Computed values

silicon in Fd-3m, No. 227, tensile axis ∥ [111], all other σij = 0
functional: RPBE
true stress σ at a tensile strain of 1%: 1.71 GPa
true stress σ at a tensile strain of 2.5%: 4.18 GPa
true stress σ at a tensile strain of 5%: 8.03 GPa
true stress σ at a tensile strain of 7.5%: 11.4 GPa
true stress σ at a tensile strain of 10%: 14.3 GPa
true stress σ at a tensile strain of 12.5%: 16.5 GPa

AlF3 in the amorphous phase, ligand transfer F* + SiCl4 → Cl* + SiFCl3, which hands Cl to a top Al atom (originally bonded to 5 F), A = 1.39 nm² per surface cell
functional: r²SCAN+rVV10
remark: this method missed its lab check on barriers; a higher saddle may lie on the way; one site of one small amorphous model; the barrier may be largely the molecule's release from another site
Ea from the adsorbed state: 1.10 eV
energy of the transition state relative to the isolated reactants: 0.36 eV
reverse barrier from the adsorbed products: 1.03 eV
overall activation barrier including product desorption (maximum energy increase from any state to a subsequent one): 1.10 eV

amorphous In-Ga-Zn oxide (In:Ga:Zn = 10:1:1), H atom (of a hydroxyl; nearest O at 0.971 and 2.29 Å; its O has In at 2.23 Å (which has 6 O), In at 2.35 Å (6 O), In at 2.41 Å (6 O)) at interstitial H (charge +1; as a hydroxyl; nearest metals In at 2.5 Å, In at 2.6 Å, In at 2.6 Å, In at 2.9 Å and In at 3.1 Å)
functional: HSE06 on r²SCAN geometries
remark: such values missed their lab check, which had only other elements; a learned potential made the glass
²H quadrupolar coupling constant (C_Q): 0.284 MHz
quadrupolar asymmetry: 0.04

amorphous In-Ga oxide (In:Ga = 3:1), O atom (bonded to 3 In; 3.01 Å from the defect) at interstitial H (charge +1; as a hydroxyl; nearest metals In at 2.5 Å, In at 2.6 Å, In at 2.8 Å, In at 2.9 Å and In at 2.9 Å)
functional: DFT (r2SCAN)
remark: such values missed their lab check; a learned potential made the glass
¹⁷O quadrupole coupling constant (C_Q): 5.19 MHz
quadrupolar asymmetry: 0.21

zirconium disilicide(010) surface in Cmcm, No. 63, outer planes as cut: Zr/Si2/Zr/Si at depths of 0.0/2.1/4.3/5.0 Å, axes: 3.7 × 14.8 × 3.7 Å
functional: optB88-vdW//rev-vdW-DF2
remark: not checked against measurements
γ_surf (at mid-range chemical potentials): 3.46 J/m2

gaseous WOBr⁺, triplet, cation of: bromooxotungsten
functional: ωB97X-D3(BJ)
q_Hirshfeld(W): 1.03 e
q_Hirshfeld(O): -0.16 e
q_Hirshfeld(Br): 0.12 e
Hirshfeld atomic spin population of tungsten: 1.95
Hirshfeld atomic spin population of oxygen: -0.06
Hirshfeld atomic spin population of bromine: 0.10

single Cu atom adsorbed on a pseudomorphic Zn single layer on Cu(100)
functional: transition-state theory on PBEsol with r²SCAN+rVV10's prefactor
remark: not checked against measurements; the added element's arrangement is assumed
hop frequency per pathway in the easiest direction at 25 °C: 2.8e+09 s⁻¹
hop frequency per pathway in the easiest direction at 100 °C: 1.2e+10 s⁻¹
hop frequency per pathway in the easiest direction at 250 °C: 5.9e+10 s⁻¹
hop frequency per pathway in the easiest direction at 400 °C: 1.5e+11 s⁻¹

the gas-phase dissociative ionization e⁻ + Si(CF3)F2 → SiF2 + CF3⁺ + 2 e⁻
functional: CCSD(T)//ωB97X-D3(BJ)
remark: not checked against measurements
thermochemical threshold at 0 K: 10.43 eV

bare W(110) surface, reaction HfCp(NMe2)3 → C11H22HfN3* + H* (by C-H scission; HfCp(NMe2)3 = (cyclopentadienyl)tris(dimethylamido)hafnium) at a full inhibitor layer of methanesulfonic acid (bound by MeSO3H → CH3SO3* + ½ H2; 6.1 per nm²), slab cell with a surface area of 1.48 nm²
functional: optB88-vdW//r²SCAN+rVV10
remark: not checked against measurements; a product has no bond to the surface, and might desorb; includes a rearrangement of the surface; the inhibitors move aside, over an unknown barrier
reaction energy from the separated reactants to the adsorbed products: -0.43 eV

gaseous RuBr3, name: ruthenium tribromide
functional: PBE0-D3(BJ)//ωB97X-D3(BJ)
sextet–quartet electronic energy gap, E(sextet) − E(quartet): 0.21 eV
electronic energy difference E(doublet) − E(quartet): 0.50 eV

isolated neutral V–Zr atom pair, state: lowest found, energy reference: free atoms
functional: scalar-relativistic ωB97M-V
remark: not checked against measurements
two-body interaction energy at 0.6 Å separation: 882.8 eV
two-body interaction energy at 0.7 Å separation: 521.1 eV
two-body interaction energy at 0.8 Å separation: 303.4 eV
two-body interaction energy at 0.9 Å separation: 178.6 eV
two-body interaction energy at 1 Å separation: 108.4 eV
two-body interaction energy at 1.1 Å separation: 65.09 eV

bilayer of H-MoSTe (S-Mo-Te from the bottom) on MoSe2 in AbA AcA stacking, stacking sequence read from the bottom up, capital letters denote anions, lattice-matched by strain
functional: optB86b-vdW
remark: not checked against measurements; sensitive to the choice of valence shells
total energy relative to the AbA BaB configuration: 73.70 meV per unit cell
perpendicular distance between facing atomic planes of neighbouring layers: 3.652 angstrom

amorphous WO3, OH coverage 4.1 nm⁻² (native WOx model), reaction [C4H12NSi]H* + Hf(NMe2)4 → [C4H12NSi]Hf(NMe2)3* + HNMe2 (Hf(NMe2)4 = tetrakis(dimethylamido)hafnium) at a full inhibitor layer of bis(dimethylamino)dimethylsilane (bound by SiMe2(NMe2)2 + 2 H* → SiC4H13N* + C2H7N; 2.0 per nm²), less one molecule per cell,, 10 Pa gas pressure, 1.46 nm² cell
functional: transition-state theory on HSE06-D3(BJ)//r²SCAN+rVV10
remark: not checked against measurements; one patch of a glass that a learned potential made; with estimated vibrations
Arrhenius Ea of the reaction from the adsorbed state at 250 °C: 0.85 eV
lg(k/s⁻¹) for the reaction starting from the adsorbed state, 250 °C: 3.0
common logarithm of the rate coefficient for the reverse process (per second) at 250 °C: 5.8
Arrhenius activation energy for desorption of the gaseous product at 250 °C: 0.54 eV
log10 of the desorption rate constant of the gaseous product in s⁻¹ at 250 °C: 10.3
log10 of the reaction probability at 250 °C: -7.9

gaseous SiCl(NMe2)2⁻, singlet, anion of: chlorobis(dimethylamido)silicon
functional: ωB97X-D3(BJ)
internuclear separation R(Si–Cl): 2.300 angstrom
shortest distance from the central silicon atom to a ligand nitrogen atom: 1.781 angstrom
longest Si–N distance from the central atom to a ligand: 1.823 angstrom
smallest ∠(Cl–Si–N): 95 degrees
largest angle subtended at Si by Cl and N: 99 degrees
N–Si–N interatomic angle: 97 degrees

TaSi2 in P6222, Ta vacancy
functional: DFT (r2SCAN)
point-defect relaxation volume from a 162-site supercell calculation: -4.4 Å^3

electron-impact ion-pair formation from gas-phase CrO(OH) yielding CrO⁺ and OH⁻
functional: CCSD(T)//ωB97X-D3(BJ)
remark: not checked against measurements; some of this molecule's thresholds have a large triples correction; spin-contaminated
thermochemical threshold at 0 K: 11.16 eV

a-Al2O3 (7.2 OH/nm²), reaction O-H* + MoO2Cl2 → O-MoO2Cl* + HCl at a full inhibitor layer of butyl(dimethylamino)dimethylsilane (bound by SiMe2(nBu)(NMe2) + H* → SiC6H15* + C2H7N; 2.7 per nm²), less one molecule per cell,, slab cell with a surface area of 1.11 nm²
functional: optB88-vdW//r²SCAN+rVV10
remark: not checked against measurements; one patch of a glass that a learned potential made; the reference layer relaxed to a lower form; the slab has a lower form
apparent barrier (transition state vs. separated reactants): -0.13 eV
activation barrier relative to the adsorbed state: 0.85 eV
reaction energy from the separated reactants to the adsorbed products: -0.65 eV
E(separated products) − E(separated reactants): -0.37 eV

cleavage of a bond to Cl in SiCl3N(C(CH3)(NCH3))(CH3)* forming SiCl2N(C(CH3)(NCH3))(CH3)* and Cl* on NiSi(111) terminated by a mixed Ni/Si layer
functional: RPBE//rev-vdW-DF2
remark: a lower, chelated state may have been missed; the reactant is unbound in this method, so this means little
barrier height from the adsorbed reactant to the transition state: 0.69 eV

HF on the fully Si–OH terminated 4H-SiC(0001) surface, adsorbed as the whole molecule, 1.02 per square nanometre
functional: ωB97M-V//r²SCAN+rVV10
remark: not checked against measurements; an idealized termination
Ead (negative values indicate attraction to the surface): -0.43 eV

reaction IrH2(g) + e⁻ → IrH⁻(g) + H(g)
functional: CCSD(T)//ωB97X-D3(BJ)
remark: not checked against measurements
thermochemical threshold at 0 K: 1.68 eV

rutile titanium dioxide, interstitial K atom, using elemental reference phases for the atomic chemical potentials
functional: rev-vdW-DF2 with HSE06 band edges
remark: a lower state may be missing; not checked against measurements
formation energy with the Fermi level at midgap: 1.73 eV
favored charge state for the Fermi level at the gap center: 1 e

VSi2 in P6222, V vacancy
functional: r²SCAN + dilute-defect thermodynamics
remark: not checked against measurements
effective E_f of the defect in stoichiometric material at low T: 2.11 eV

a-Si3N4 with 4.3 NH2/nm² and 4.3 NH/nm², Mo(CO)6 adsorbed on a full inhibitor layer of 2,2,6,6-tetramethyl-3,5-heptanedione (enol) (bound by Hthd + NH2* → C11H19O2* + NH3; 1.7 per nm²), 10 Pa gas pressure, 1.16 nm² cell
functional: transition-state theory on r²SCAN+rVV10
remark: not checked against measurements; one patch of a glass that a learned potential made; the slab has a lower form; with estimated vibrations
base-10 logarithm of the equilibrium fractional coverage of the intact adsorbate at 250 °C, without reactions: -9.2

gas-phase dissociative ionization e⁻ + ZnEt2 → ZnEt + C2H5⁺ + 2 e⁻
functional: CCSD(T)//ωB97X-D3(BJ)
remark: not checked against measurements
thermochemical threshold at 0 K: 11.01 eV